Simulation summary

Crystal  Case  Theory  Remark  Result
fluorinated bixbyite In2O3(111), with 10.1 F per nm²  etch step *InF4 + HCl(g) → *InF4-Cl + H (on 1 F) (HCl splitting its H-Cl bond), 1.78 nm² cell  r²SCAN+rVV10  the surface has many forms, and lower ones may exist; charges from the smooth valence density  total Bader charge of the atoms that came from the gas (at the transition state) 0.09 e
α-Al₂O₃(11̄02) covered by 4.1 terminal OH and 4.1 bridging OH groups per nm²  etch step HF(g) → F (on 1 Al) + H (on 1 O) (HF splitting its H-F bond, starting over Al and O), A_cell = 1.22 nm²  r²SCAN+rVV10  charges from the smooth valence density  total Bader charge of the atoms that came from the gas (with the products adsorbed) -0.20 e
α-quartz SiO₂(0001) with a bare, siloxane-reconstructed surface  etch step (*O)3SiF + HCl(g) → (*O)2SiClF + *OH (HCl breaking the Si-O back bond; once the site has reacted with 1 HF), A_cell = 1.44 nm²  r²SCAN+rVV10  charges from the smooth valence density  total Bader charge of the atoms that came from the gas (at the transition state) -0.03 e; total Bader charge of the atoms that came from the gas (with the products adsorbed) -0.07 e